First-principles data

Within r²SCAN, Zn₂SnO₄ (P₄₁₂₂) with Al replacing 6.25% of the Zn atoms, i.e. 1.5×10²¹ Al atoms per cm³ (periodic array of neutral dopants, site beside 6 O, at the undoped r2SCAN lattice, site symmetry 2, no spin-orbit coupling) (remark: the same calculation in HSE06 missed its lab check) is found to have a Burstein–Moss shift of the undoped host at the same electron concentration in the rigid-band approximation of 1.375 eV, an optical effective mass m*_opt from rigidly filling the undoped host's conduction band with as many electrons of 0.471 mₑ and a rigid-band unscreened plasma energy of the pristine host at equal electron density of 2.13 eV.